Computed values

Task: estimate the ωB97X-D3(BJ) result for the gas-phase protolysis RhCl3 + PH3 → Rh(PH2)Cl2 + HCl.
Answer: H-P distance (reacting bond in the second reactant) 1.42 Å and H-P Mayer bond order (reacting bond in the second reactant) 0.98